DFT results

α-CsReO₄ by r²SCAN+rVV10 (remark: doubtful) => hole effective mass mh* harmonically averaged over directions 3.324 m₀
CdHgTe₂ (P3m1, trigonal) by mBJ => hole effective mass mh* harmonically averaged over directions 0.181 m₀
marcasite-type RuAs2 (Pnnm), -0.75% uniaxial strain along [010] by r²SCAN (remark: doubtful) => hole effective mass mh* harmonically averaged over directions 0.298 m₀
W₂Mo₂Se₇Te (Pm, monoclinic), +1.5% biaxial strain in (100), no Poisson relaxation by GFN1-xTB (tight binding) (remark: doubtful: it relaxed to a cell whose proportions differ from the given one's by over 8%) => hole effective mass mh* harmonically averaged over directions 0.556 m₀, ΔE vs. the undeformed cell 4.689 meV/atom, avg. in-plane stress (+ = tension) 2.486 GPa
YScAlN₃ (Imm2, orthorhombic) by PBE => hole effective mass mh* harmonically averaged over directions 0.381 m₀
wolframite-type ScNbO₄ (P2/c, monoclinic), +2% (001) biaxial strain by PBEsol (remark: doubtful) => hole effective mass mh* harmonically averaged over directions 2.363 m₀
GeSi₂N₄ (Cc, monoclinic), +0.5% strain applied along the [010] axis by PBE (remark: doubtful) => hole effective mass mh* harmonically averaged over directions 1.367 m₀
La2SbF2Cl (P4mm) by r²SCAN (remark: doubtful) => hole effective mass mh* harmonically averaged over directions 0.303 m₀
Cd₂SnGeO₆ (R3, rhombohedral), -0.5% (0001) biaxial strain by PBE => hole effective mass mh* harmonically averaged over directions 1.965 m₀, ΔE vs. the undeformed cell 0.695 meV/atom, avg. in-plane stress (+ = tension) -1.710 GPa
NaLaHfTiO₆ (F4̄3m, cubic) by r²SCAN (remark: doubtful) => hole effective mass mh* harmonically averaged over directions 1.395 m₀
KYHf₂O₆ (P4/mmm, tetragonal) by TPSS => hole effective mass mh* harmonically averaged over directions 1.554 m₀
Hf₃ZrO₈ (Pm3̄m, cubic) by LDA => hole effective mass mh* harmonically averaged over directions 0.726 m₀